With DFT (r2SCAN), we obtain for tetragonal ScCu5Ga2 in P4/mmm an unscreened plasma frequency of 4.97 eV, an RMS Fermi velocity of 6.90 ×10⁵ m/s, an interconnect figure of merit ρλ of 14.7 ×10⁻¹⁶ Ω m², a plasma frequency along the direction where it is lowest of 4.40 eV, an ω_p,max of 5.23 eV and a figure of merit ρλ along the optimal transport axis of 13.8 ×10⁻¹⁶ Ω m².

Calculations on LiCoUS3 in P21/m with DFT (r2SCAN) yield a V/N of 18.9 A^3/atom.

With r²SCAN+rVV10, we obtain for orthorhombic SnGeS2 in Pmn21 a shear modulus G of 23.1 GPa, a Young's modulus of 55.9 GPa, a Poisson's coefficient ν of 0.21, a density of 4.67 g cm⁻³, a bulk modulus B of 29.1 GPa and a universal anisotropy of 1.4.

With DFT (r2SCAN), we obtain for tetragonal Hf2Rh2Ag in P4/mbm a mean imaginary part of the interband dielectric function from 800 to 2500 nm of 38.

With DFT (r2SCAN), we obtain for monoclinic LaY3N4 in P2/c an elastic constant C11 of 305 GPa, an elastic constant C12 of 88.3 GPa, an elastic constant C13 of 84.4 GPa, an elastic constant C22 of 298 GPa, an elastic constant C23 of 82.9 GPa and an elastic constant C33 of 299 GPa.

Calculations on BaNi5Sb3 in Cmcm with DFT (r2SCAN) yield an imaginary dielectric function ε_2 (interband only) at 3 eV of 6.5 and an imaginary dielectric function ε_2 (interband only) at 5 eV of 7.5.

Calculations on Ti4PdAl in P4/mmm with DFT (r2SCAN) (remark: metallic, and in good metals electrons carry most of the heat) yield a Pugh ratio (K/G) of 2.30, a v_l of 6.20 km s⁻¹, a S-wave velocity V_S of 3.25 km s⁻¹, an average sound velocity of 3.64 km s⁻¹, a T_Debye of 428 K and a theoretical minimum κ_L of 1.1 W/m·K.

With DFT (r2SCAN), we obtain for tetragonal Rh2SbO6 in P42/mnm an unscreened plasma frequency of 0.81 eV, an RMS Fermi velocity of 1.31 ×10⁵ m/s, an interconnect figure of merit ρλ of 105 ×10⁻¹⁶ Ω m², a plasma frequency along the direction where it is lowest of 0.60 eV, an ω_p,max of 0.89 eV and a figure of merit ρλ along the optimal transport axis of 89.1 ×10⁻¹⁶ Ω m².